Relaxed structures from a DFT study of Si3H8 adsorbed on Si-terminated TaSi2(10-12) precovered with 3.9 N(CH3)2 per nm²

They can include metastable forms and reference structures, such as a clean host or a free molecule. Learned potentials proposed many of the starting structures, and made any amorphous part.

A slab (C12H44N6Si63Ta27), relaxed in rev-vdW-DF2 with the first 45 atoms held:
152
Lattice="14.3049 0 0 -4.6427 10.6756 0 0 0 27.5" pbc="T T F"
Si 10.787 1.638 6
Si 6.519 2.264 6.038
Si -0.298 5.197 6
Si 9.74 5.822 6.038
Si 2.923 8.755 6
Si -1.344 9.381 6.038
Si 13.721 0.529 6.488
Si 2.636 4.087 6.488
Si 5.857 7.646 6.488
Ta 8.317 0.564 6.88
Si 4.068 1.101 6.86
Ta 11.538 4.123 6.88
Si 7.289 4.66 6.86
Ta 0.454 7.681 6.88
Si 10.509 8.218 6.86
Ta 0.257 3.004 7.31
Ta 3.478 6.563 7.31
Ta 6.698 10.121 7.31
Ta 1.67 0.107 7.74
Ta 4.891 3.665 7.74
Ta 8.112 7.224 7.74
Si 9.069 3.049 7.759
Si -2.015 6.607 7.759
Si 1.205 10.166 7.759
Si 12.182 1.921 8.132
Si 1.098 5.48 8.132
Si 4.319 9.038 8.132
Si 6.761 2.045 8.581
Si 2.493 2.671 8.62
Si 9.981 5.604 8.581
Si 5.714 6.229 8.62
Si -1.103 9.162 8.581
Si 8.935 9.788 8.62
Si 9.695 0.936 9.069
Si -1.389 4.494 9.069
Si 1.831 8.053 9.069
Si 0.042 1.508 9.442
Si 3.263 5.067 9.442
Si 6.483 8.625 9.442
Ta 4.291 0.971 9.461
Ta 7.512 4.53 9.461
Ta 10.733 8.088 9.461
Ta 10.536 3.411 9.891
Ta -0.548 6.97 9.891
Ta 2.672 10.528 9.891
Ta 11.957 0.521 10.281
Si 5.059 3.443 10.317
Ta 0.872 4.08 10.304
Si 8.263 7.011 10.326
Ta 4.099 7.635 10.308
Si -2.825 10.562 10.339
Si 8.162 2.31 10.688
Si 11.387 5.887 10.688
Si 0.304 9.435 10.715
Si 2.667 2.401 11.199
Si 12.773 3.086 11.159
Si 5.937 6.005 11.201
Si 4.926 10.23 11.195
Si 1.69 6.636 11.253
Si 9.1 9.552 11.257
Si 5.595 1.359 11.716
Si 8.906 4.949 11.714
Si -2.211 8.461 11.733
Ta 0.242 1.417 12.007
Ta 3.505 4.95 11.991
Ta 6.687 8.534 12.024
Si 10.401 1.896 12.127
Si -0.694 5.444 12.061
Si 2.586 8.965 12.168
Ta 9.782 7.344 12.446
Ta 6.511 3.797 12.471
Ta 3.286 0.198 12.568
Ta 7.893 0.912 12.846
Ta 11.194 4.399 12.846
Si 12.166 0.403 12.892
Si 1.007 3.939 12.931
Si 4.321 7.387 12.899
Ta 0.07 7.973 12.85
Si 4.002 2.738 13.167
Si 7.291 6.283 13.196
Si -3.783 9.895 13.207
Si 8.868 3.246 13.441
Si -2.138 6.703 13.49
Si 1.041 10.315 13.486
Si 4.909 9.647 13.787
Si -1.185 2.866 13.863
Si 2.16 5.691 14.077
H -2.104 10.061 14.055
H 9.008 0.527 14.253
H 6.196 3.755 14.394
N 9.961 8.707 14.519
H 7.871 9.134 14.545
N 1.11 7.077 14.749
Si 6.822 2.322 14.832
N 9.921 3.816 14.805
H 9.169 5.78 15.05
H 2.705 8.49 14.979
H 10.68 1.84 15.084
H -0.418 5.675 15.2
H -2.355 8.32 15.22
C 8.674 8.831 15.222
Si 3.655 0.255 15.293
H 0.049 0.734 15.352
H 6.202 7.654 15.449
H 3.117 2.95 15.525
H 4.504 6.283 15.537
N 5.049 9.424 15.532
N -0.835 2.619 15.579
N 2.814 5.042 15.583
H 8.421 7.846 15.643
C 1.919 8.015 15.577
C -3.376 8.431 15.605
C 10.305 2.684 15.678
H 1.416 3.467 15.676
C 9.54 4.95 15.665
C 0.153 6.461 15.707
H 7.736 2.981 15.83
H 2.41 0.801 15.946
H 4.865 4.576 15.856
H -0.846 9.569 15.927
C 2.44 3.713 15.987
H 1.257 8.787 15.998
H 8.742 9.554 16.05
H 8.427 0.35 16.089
C -0.303 1.402 16.149
C 4.141 5.39 16.055
H -0.535 7.234 16.083
H 10.647 7.502 16.125
H -1.671 4.447 16.224
H 10.429 5.289 16.222
C 5.788 8.36 16.183
H 9.435 2.36 16.269
H -3.383 9.261 16.335
Si 5.337 1.45 16.395
H 11.079 3.008 16.372
H 8.757 4.651 16.385
H 2.388 7.465 16.413
C 4.418 10.257 16.542
C -1.103 3.594 16.62
H 0.706 6.025 16.558
H 13.229 0.88 16.752
H 0.553 1.609 16.82
H 6.615 8.774 16.791
H 5.133 7.804 16.877
H 6.215 0.474 17.134
H 2.533 3.591 17.082
H -0.164 3.974 17.064
H 4.138 5.58 17.146
H 9.82 0.077 17.181
H 3.781 9.642 17.205
H 4.827 2.399 17.448
H 12.626 3.143 17.453

A slab (C12H44N6Si63Ta27), relaxed in rev-vdW-DF2 with the first 45 atoms held:
152
Lattice="14.3049 0 0 -4.6427 10.6756 0 0 0 27.5" pbc="T T F"
Si 10.787 1.638 6
Si 6.519 2.264 6.038
Si -0.298 5.197 6
Si 9.74 5.822 6.038
Si 2.923 8.755 6
Si -1.344 9.381 6.038
Si 13.721 0.529 6.488
Si 2.636 4.087 6.488
Si 5.857 7.646 6.488
Ta 8.317 0.564 6.88
Si 4.068 1.101 6.86
Ta 11.538 4.123 6.88
Si 7.289 4.66 6.86
Ta 0.454 7.681 6.88
Si 10.509 8.218 6.86
Ta 0.257 3.004 7.31
Ta 3.478 6.563 7.31
Ta 6.698 10.121 7.31
Ta 1.67 0.107 7.74
Ta 4.891 3.665 7.74
Ta 8.112 7.224 7.74
Si 9.069 3.049 7.759
Si -2.015 6.607 7.759
Si 1.205 10.166 7.759
Si 12.182 1.921 8.132
Si 1.098 5.48 8.132
Si 4.319 9.038 8.132
Si 6.761 2.045 8.581
Si 2.493 2.671 8.62
Si 9.981 5.604 8.581
Si 5.714 6.229 8.62
Si -1.103 9.162 8.581
Si 8.935 9.788 8.62
Si 9.695 0.936 9.069
Si -1.389 4.494 9.069
Si 1.831 8.053 9.069
Si 0.042 1.508 9.442
Si 3.263 5.067 9.442
Si 6.483 8.625 9.442
Ta 4.291 0.971 9.461
Ta 7.512 4.53 9.461
Ta 10.733 8.088 9.461
Ta 10.536 3.411 9.891
Ta -0.548 6.97 9.891
Ta 2.672 10.528 9.891
Ta 11.949 0.528 10.295
Si 5.034 3.439 10.286
Ta 0.861 4.084 10.294
Si 8.275 7.019 10.302
Ta 4.082 7.635 10.286
Si -2.815 10.554 10.298
Si 8.186 2.31 10.7
Si 11.401 5.866 10.719
Si 0.31 9.425 10.72
Si 4.901 10.179 11.125
Si 2.68 2.472 11.231
Si 12.767 3.077 11.189
Si 1.695 6.63 11.188
Si 9.142 9.597 11.213
Si 5.893 6.065 11.292
Si 5.654 1.356 11.72
Si 8.926 4.911 11.731
Si -2.176 8.473 11.737
Ta 0.291 1.409 12.003
Ta 3.52 4.962 11.994
Ta 6.75 8.557 11.967
Si 10.358 1.908 12.194
Si -0.74 5.467 12.201
Si 2.494 9.029 12.194
Ta 6.51 3.805 12.321
Ta 3.292 0.258 12.37
Ta 9.75 7.381 12.362
Si 12.195 0.372 12.907
Ta 7.897 0.867 12.859
Si 1.075 3.897 12.893
Ta 11.165 4.374 12.895
Si 4.304 7.438 12.921
Ta 0.087 7.937 12.88
Si 4.113 2.701 13.169
Si -3.764 9.795 13.168
Si 7.34 6.342 13.277
Si 5.099 9.879 13.508
Si 8.723 3.251 13.553
Si -2.331 6.796 13.585
Si 0.894 10.316 13.588
Si 13.018 2.684 13.84
Si 1.853 6.115 13.832
N 6.671 0.43 14.832
N -1.221 7.57 14.844
N 9.874 3.842 14.866
N 6.892 6.407 14.975
H -1.989 9.557 14.976
H 10.463 1.8 15.124
H 5.677 2.294 15.062
H 6.296 4.402 15.149
H 2.25 3.545 15.245
H 9.32 5.872 15.202
H 7.545 8.391 15.243
H 2.934 9.217 15.179
H 14.029 0.28 15.256
H -0.472 5.638 15.304
N -0.895 2.28 15.515
N 2.294 5.644 15.485
H 5.023 5.583 15.537
C 6.106 5.379 15.623
C -1.63 8.751 15.627
C 6.173 1.532 15.675
C 10.163 2.667 15.726
C 6.859 7.659 15.698
H 5.84 8.108 15.704
C 2.63 10.108 15.742
C 9.588 4.975 15.768
C -0.792 6.55 15.819
C -0.14 1.122 15.949
H 0.951 1.324 16.021
C 2.573 4.307 15.969
H 7.02 2.002 16.204
H -1.636 4.104 16.236
H 3.649 4.139 16.175
H 2.138 7.62 16.16
H -0.754 9.128 16.185
H 3.523 10.541 16.224
H 9.263 2.399 16.312
H -2.426 8.486 16.344
H 5.448 1.155 16.421
H 10.965 2.909 16.431
H 10.494 5.191 16.361
H 0.046 6.938 16.416
H 8.767 4.726 16.466
H -1.625 6.31 16.507
C 2.533 6.654 16.496
H 1.904 9.819 16.526
C -0.997 3.276 16.564
H 6.565 10.588 16.645
H 6.366 5.306 16.698
H 3.612 6.786 16.719
H -0.01 3.695 16.842
H 7.152 7.492 16.753
H 13.816 0.803 16.95
H 2.03 4.127 16.918
H 9.687 8.445 16.981
H 2.033 6.387 17.448
H 12.872 2.835 17.483
H 5.233 9.202 18.134
Si 6.196 10.344 18.073
Si 9.455 8.191 18.434
H 10.149 0.887 18.601
H 8.804 6.853 18.584
H -3.527 8.148 19.13
Si 8.101 9.871 19.362
H 13.559 0.445 19.5
H 7.678 9.459 20.738

A slab (C12H44N6Si63Ta27), relaxed in rev-vdW-DF2 with the first 45 atoms held:
152
Lattice="14.3049 0 0 -4.6427 10.6756 0 0 0 27.5" pbc="T T F"
Si 10.787 1.638 6
Si 6.519 2.264 6.038
Si -0.298 5.197 6
Si 9.74 5.822 6.038
Si 2.923 8.755 6
Si -1.344 9.381 6.038
Si 13.721 0.529 6.488
Si 2.636 4.087 6.488
Si 5.857 7.646 6.488
Ta 8.317 0.564 6.88
Si 4.068 1.101 6.86
Ta 11.538 4.123 6.88
Si 7.289 4.66 6.86
Ta 0.454 7.681 6.88
Si 10.509 8.218 6.86
Ta 0.257 3.004 7.31
Ta 3.478 6.563 7.31
Ta 6.698 10.121 7.31
Ta 1.67 0.107 7.74
Ta 4.891 3.665 7.74
Ta 8.112 7.224 7.74
Si 9.069 3.049 7.759
Si -2.015 6.607 7.759
Si 1.205 10.166 7.759
Si 12.182 1.921 8.132
Si 1.098 5.48 8.132
Si 4.319 9.038 8.132
Si 6.761 2.045 8.581
Si 2.493 2.671 8.62
Si 9.981 5.604 8.581
Si 5.714 6.229 8.62
Si -1.103 9.162 8.581
Si 8.935 9.788 8.62
Si 9.695 0.936 9.069
Si -1.389 4.494 9.069
Si 1.831 8.053 9.069
Si 0.042 1.508 9.442
Si 3.263 5.067 9.442
Si 6.483 8.625 9.442
Ta 4.291 0.971 9.461
Ta 7.512 4.53 9.461
Ta 10.733 8.088 9.461
Ta 10.536 3.411 9.891
Ta -0.548 6.97 9.891
Ta 2.672 10.528 9.891
Ta 11.952 0.522 10.307
Si 5.048 3.44 10.328
Ta 0.869 4.07 10.285
Si 8.297 7.005 10.34
Ta 4.094 7.64 10.284
Si -2.821 10.566 10.331
Si 8.194 2.315 10.721
Si 11.383 5.891 10.718
Si 0.295 9.462 10.665
Si 1.707 6.627 11.141
Si 4.927 10.262 11.138
Si 12.764 3.094 11.171
Si 9.146 9.562 11.217
Si 2.672 2.427 11.307
Si 5.907 6.014 11.277
Si 8.893 4.867 11.724
Si -2.204 8.494 11.71
Si 5.622 1.348 11.753
Ta 0.243 1.41 12.004
Ta 3.468 4.949 12.035
Ta 6.738 8.547 11.97
Si 2.581 8.979 12.113
Si -0.709 5.444 12.153
Si 10.361 1.944 12.314
Ta 6.559 3.756 12.392
Ta 3.33 0.204 12.472
Ta 9.772 7.349 12.486
Ta 0.104 7.995 12.749
Si 12.158 0.32 12.912
Ta 7.894 0.867 12.861
Si 1.038 3.896 12.887
Ta 11.15 4.506 12.904
Si 4.29 7.27 12.894
Si 4.176 2.77 13.243
Si -3.757 9.841 13.194
Si 7.315 6.305 13.311
Si 4.826 9.492 13.411
Si 1.065 10.258 13.464
Si -2.022 6.9 13.576
Si 12.786 2.602 13.761
Si 8.797 3.247 13.831
Si 1.704 6.226 13.805
H 9.562 7.583 14.354
N 3.532 1.551 14.512
H 1.435 1.993 14.551
H 11.201 4.653 14.772
Si 10.219 6.102 14.844
N 4.248 10.347 14.874
N 6.83 6.564 14.986
H 5.52 4.924 15.121
H 2.683 8.912 15.109
H 10.519 0.996 15.183
H 5.537 1.253 15.215
C 2.239 1.676 15.222
H 7.894 8.385 15.192
H 13.218 0.257 15.457
N 13.129 2.365 15.471
H 3.23 4.387 15.478
N 1.932 6.035 15.532
H 1.976 0.686 15.631
C 4.507 1.268 15.596
H 6.684 3.082 15.611
N 8.782 3.139 15.606
H 9.019 5.622 15.599
C 5.732 5.879 15.621
H 4.806 6.493 15.567
H -0.96 4.446 15.744
C 7.153 7.771 15.72
C 3.325 9.559 15.72
C 9.864 0.33 15.755
H 0.656 7.663 15.936
H 6.242 8.387 15.863
H 10.844 3.041 16.046
H 4.281 0.29 16.055
H 2.32 2.392 16.055
C 13.29 1.1 16.161
C 2.685 5.002 16.208
H -2.481 8.637 16.204
C 7.52 3.127 16.321
C -0.891 3.51 16.318
H 2.691 10.241 16.311
H 5.841 10.257 16.279
H 4.436 2.051 16.374
H 3.902 8.921 16.417
H 9.316 0.908 16.506
C 9.892 3.296 16.524
C 1.247 6.906 16.473
Si -2.897 7.242 16.57
H -0.034 1.039 16.67
H 0.13 3.436 16.737
H 5.947 5.697 16.692
H 7.535 7.517 16.727
H 2.016 4.349 16.801
H 12.512 0.967 16.94
H 7.406 4.039 16.939
H 9.953 4.328 16.927
H 3.415 5.438 16.916
H 7.457 2.253 17.003
H -1.681 6.504 17.04
H 0.558 6.328 17.117
H 1.972 7.416 17.138
H 12.713 3.575 17.174
H 9.758 2.636 17.402
H 9.095 8.653 18.302
Si 10.019 7.485 18.47
H 9.169 6.275 18.71
H 10.821 7.727 19.711
